The (112̄0) surface of InAl₂AsSb₂ [P3m1] (film thickness 8.7 Å) was studied in DFT (PBE), where its calculated bandgap energy equals 0.89 eV.